Simulation summary

1. a shorted capacitor of polar (Pca21) Hf0.5Zr0.5O2 (001) between Mo(110) electrodes, 8 cation planes thick, ordered alloy, bcc Mo strained to fit the film, abrupt single-domain model, polarization counted from cubic fluorite, with Nb in place of the metal of the electrode's first plane at its top interface, at the top electrode: r²SCAN+rVV10 (remark: this method missed its lab check; includes any change in the interface's bonding) Φ_n(P away from electrode) − Φ_n(P toward electrode) -0.13 eV, λ_eff of the electrode/film interface -0.010 Å
2. Mo(110)/wz-Al₀.₆₇Sc₀.₃₃N(0001)/Mo(110) heterostructure under short-circuit conditions, 8 cation planes thick, ordered alloy with zigzag chains of the rarer cation, bcc Mo strained to fit the film, abrupt single-domain model, with Sc in place of all the outermost cations at its top interface, at the top electrode: r²SCAN+rVV10 (remark: this method missed its lab check; carriers spilled into the film in r2SCAN+rVV10, so barriers and fields reflect a pinned band edge, not the interface; includes any change in the interface's bonding) Φ_n(P away from electrode) − Φ_n(P toward electrode) -2.76 eV, λ_eff of the electrode/film interface -0.103 Å
3. short-circuited W(110)/Hf₀.₅Zr₀.₅O₂(001)/W(110) capacitor with a polar Pca2_1 film, 8 cation planes thick, ordered alloy, bcc W strained to fit the film, abrupt single-domain model, polarization counted from cubic fluorite, with Zr in place of all the outermost cations at its top interface, at the bottom electrode: RPBE on r²SCAN+rVV10 geometries (remark: the same calculation in r2SCAN+rVV10 missed its lab check; includes any change in the interface's bonding) Φ_n(P away from electrode) − Φ_n(P toward electrode) -0.45 eV
4. a shorted capacitor of polar (Pca21) Hf0.5Zr0.5O2 (001) between Rh(111) electrodes, 8 cation planes thick, ordered alloy, fcc Rh strained to fit the film, abrupt single-domain model, polarization counted from cubic fluorite: PBEsol with a finer k-mesh on r²SCAN+rVV10 geometries (remark: the same calculation in r2SCAN+rVV10 missed its lab check; the electrode is strained by up to 5.4%; includes any change in the interface's bonding) Φ_n(P away from electrode) − Φ_n(P toward electrode) -0.54 eV
5. a shorted capacitor of polar (Pca21) Hf0.5Zr0.5O2 (111) between Ir(111) electrodes, 6 cation planes thick, ordered alloy, fcc Ir strained to fit the film, abrupt single-domain model, polarization counted from cubic fluorite, with 1/2 H added for each outermost cation at its top interface, at the top electrode: r²SCAN+rVV10 (remark: this method missed its lab check; includes any change in the interface's bonding) Φ_n(P away from electrode) − Φ_n(P toward electrode) 0.19 eV, λ_eff of the electrode/film interface 0.026 Å
6. a shorted capacitor of polar (Pca21) Hf0.5Zr0.5O2 (001) between Ti-ended TiN(111) electrodes, 8 cation planes thick, ordered alloy, rock-salt TiN strained to fit the film, abrupt single-domain model, polarization counted from cubic fluorite, with Nb in place of the metal of the electrode's first plane at its top interface, at the bottom electrode: TASK on r²SCAN+rVV10 geometries (remark: the same calculation in r2SCAN+rVV10 missed its lab check; includes any change in the interface's bonding) Φ_n(P away from electrode) − Φ_n(P toward electrode) 0.76 eV
7. a shorted capacitor of wurtzite Al0.67Sc0.33N (0001) between Ti-ended TiN(111) electrodes, 8 cation planes thick, ordered alloy with zigzag chains of the rarer cation, rock-salt TiN strained to fit the film, abrupt single-domain model, with 1/3 H added for each outermost cation at its top interface, at the top electrode: LDA on r²SCAN+rVV10 geometries (remark: the same calculation in r2SCAN+rVV10 missed its lab check; the electrode is strained by up to 5.6%; includes any change in the interface's bonding) Φ_n(P away from electrode) − Φ_n(P toward electrode) -0.64 eV